DFT results

Task: estimate the r2SCAN+rVV10 result for the 4-cation-layer rutile (P42/mnm) SnO2(110) slab in vacuum (2×1 cell, with 1 NH3 taken up on each face per 43 Å² cell) (remark: not checked against measurements).
Answer: effective coordination number (ECN) in cation layer 1 from the surface, top and bottom averaged 5.7 and effective coordination number (ECN) in cation layer 2 from the surface, top and bottom averaged 6.0

Q: What does r2SCAN+rVV10 give for the 4-cation-layer rutile (P42/mnm) GeO2(100) slab in vacuum (bare) (remark: not checked against measurements)?
A: The effective coordination number (ECN) in cation layer 1 from the surface, top and bottom averaged is 4.8 and the effective coordination number (ECN) in cation layer 2 from the surface, top and bottom averaged is 6.0.

Q: What does r2SCAN+rVV10 give for a Pbcn ZrO2 (010) slab in vacuum (4 cation layers) (indexed on a 5.0 × 5.6 × 5.2 Å cell, bare) (remark: not checked against measurements; the Pbcn crystal isn't quite a minimum; it may have no barrier to the lower form; only metastable)?
A: The effective coordination number (ECN) in cation layer 1 from the surface, top and bottom averaged is 5.0 and the effective coordination number (ECN) in cation layer 2 from the surface, top and bottom averaged is 5.9.

Q: What does r2SCAN+rVV10 give for a slab model of the orthorhombic Pca21 HfO2 (001) surface (free-standing, 6 cation layers) (polar axis c, with 1 × (O²⁻ added on the positive face and O²⁻ taken off on the negative face) per 26 Å² cell, faces named by its polarization as cut) (remark: not checked against measurements; the film left that phase as it relaxed, and what it became depends on the search)?
A: The effective coordination number CN_eff for cation plane 1, starting from the surface with positive polarization charge is 4.9, the effective coordination number CN_eff for cation plane 2, starting from the surface with positive polarization charge is 6.4, the effective coordination number CN_eff for cation plane 3, starting from the surface with positive polarization charge is 6.6, the effective coordination number CN_eff for cation plane 4, starting from the surface with positive polarization charge is 6.6, the effective coordination number CN_eff for cation plane 5, starting from the surface with positive polarization charge is 6.4 and the effective coordination number CN_eff for cation plane 6, starting from the surface with positive polarization charge is 4.9.

Q: What does r2SCAN+rVV10 give for a free-standing (11-20) film of 3 cation layers cut from hexagonal (P-3m1) La2O3 (indexed on a 3.9 × 3.9 × 6.1 Å cell, bare) (remark: not checked against measurements)?
A: The effective coordination number (ECN) in cation layer 1 from the surface, top and bottom averaged is 4.1 and the effective coordination number (ECN) in cation layer 2 from the surface, top and bottom averaged is 6.5.

Task: estimate the r2SCAN+rVV10 result for a substrate-free ultrathin film of anatase-type TiO2 (parent space group I41/amd, (101) orientation, 4 cation layers) (2×1 cell, with 2 NH3 taken up on each face per 39 Å² cell) (remark: not checked against measurements).
Answer: effective coordination number (ECN) in cation layer 1 from the surface, top and bottom averaged 5.5 and effective coordination number (ECN) in cation layer 2 from the surface, top and bottom averaged 5.9

Task: estimate the r2SCAN+rVV10 result for a free-standing (110) film of 8 cation layers cut from polar orthorhombic (Pca21) Hf0.5Zr0.5O2 (polar axis c, Hf and Zr in alternate planes, at -1.5% biaxial strain, bare) (remark: not checked against measurements).
Answer: effective coordination number (ECN) in cation layer 1 from the surface, top and bottom averaged 5.4, effective coordination number (ECN) in cation layer 2 from the surface, top and bottom averaged 6.65, effective coordination number (ECN) in cation layer 3 from the surface, top and bottom averaged 6.9 and effective coordination number (ECN) in cation layer 4 from the surface, top and bottom averaged 6.8

Task: estimate the r2SCAN+rVV10 result for a free-standing α-Al2O3(01-12) thin film (corundum, R-3c, 3 cation layers) (indexed on a 4.8 × 4.8 × 13.0 Å cell, bare) (remark: not checked against measurements).
Answer: cation layer 1 effective coordination number (layers numbered from the higher-vacuum-level side) 3.8, cation layer 2 effective coordination number (layers numbered from the higher-vacuum-level side) 5.5 and cation layer 3 effective coordination number (layers numbered from the higher-vacuum-level side) 4.7

Q: What does r2SCAN+rVV10 give for a free-standing (0001) film of 4 cation layers cut from wurtzite (P63mc) ZnO (bare, faces named by its polarization as cut) (remark: not checked against measurements; the film left that phase as it relaxed, and what it became depends on the search)?
A: The effective coordination number CN_eff for cation plane 1, starting from the surface with positive polarization charge is 3.1, the effective coordination number CN_eff for cation plane 2, starting from the surface with positive polarization charge is 3.1, the effective coordination number CN_eff for cation plane 3, starting from the surface with positive polarization charge is 3.1 and the effective coordination number CN_eff for cation plane 4, starting from the surface with positive polarization charge is 3.1.